With r2SCAN+rVV10, we obtain for potassium hexafluorobismuthate(V) (space group No. 31) a total magnetic moment per atom of 0.00 μB/atom.
With r2SCAN+rVV10, we obtain for CrTe2I (space group Cmcm) a site magnetic moment (max.) of 3.11 μ_B, a net magnetization of 0.00 T and an energy change from FM to the most stable non-FM ordering of -8 meV per magnetic atom.
With DFT (r2SCAN), we obtain for LaAgCdP2 (space group P3m1) an ε∞ of 13.29.
Calculations on osarsite (AsOsS) (space group No. 14) with DFT (r2SCAN) yield a theoretical minimum direct band gap of 1.54 eV.
With DFT (r2SCAN), we obtain for F6Pb2Sr (space group No. 139) an εs of 19.9.
With r2SCAN+U, we obtain for Bi7Ni2Fe3O18 (space group P3) a crystal density of 8.71 g/cc and an energy relative to the most stable decomposition products of 48 meV/atom.
With r2SCAN+rVV10, we obtain for Ba3LaSbSe3 (space group No. 123) a cell volume per atom of 35.7 Å^3/atom.
Calculations on Ca2GeSnTe4 (space group No. 8) with r2SCAN, of the electrons alone, at long wavelengths yield an optical refractive index of 3.710 and a birefringence Δn of 0.711.